Simulation summary

Formula; Symmetry; System; Theory; Remark; Highest zone-center phonon frequency [cm-1]
stannite CdCu2SiTe4; I-42m, No. 121; -; DFT-r2SCAN; without LO-TO splitting; 350
Sc2AgC; R-3m; -; MACE-MPA-0 (machine-learned potential); without LO-TO splitting; 389
Al2Cd2O5; Ima2, No. 46; constrained to the Ca2Al2O5 lattice; DFT-r2SCAN; without LO-TO splitting; 784
Sn2Cu2Ag; P-6m2, No. 187; -; HSE12s; without LO-TO splitting; 192
ordered HfS0.5Se0.5Te; P3m1, No. 156; -; rVV10; without LO-TO splitting; 266
MgPb2SnSe4; C2/m; at 3 GPa; DFT-PBEsol; without LO-TO splitting; 217
BaCuPF; P4/nmm; on the lattice of BaMnPF; DFT-r2SCAN; without LO-TO splitting; 264
CdPtW; P4/nmm, No. 129; (001) in-plane biaxial strain of +3%, no out-of-plane cell relaxation; DFT-PBEsol; without LO-TO splitting; 199
MoHf2; Cmcm, No. 63; -; MACE-MPA-0 (machine-learned potential); without LO-TO splitting; 149
ordered Zn0.75Hg0.25S0.75Te0.25; Pmm2, No. 25; -; Stillinger-Weber (force field); without LO-TO splitting; 448
Pd2Ni2GeSi; P4mm; -; DFT-PBEsol; without LO-TO splitting; 416
Ga2AlBN4; P-42m; -; DFT (LDA); without LO-TO splitting; 775
AlIn2ScO6; C2/m, No. 12; -; MACE-MPA-0 (machine-learned potential); without LO-TO splitting; 656
Ni2Y2CSi2; C2/m, No. 12; under 1.5 GPa pressure; DFT-PBEsol; "doubtful: two programs disagree under PBEsol; without LO-TO splitting"; 817
W4S5Se3; P3m1; at 1 GPa; GFN1-xTB (tight binding); without LO-TO splitting; 448
Pb2Mn2Y; I4/mmm, No. 139; -; DFT-r2SCAN; "not the ground state; without LO-TO splitting"; 184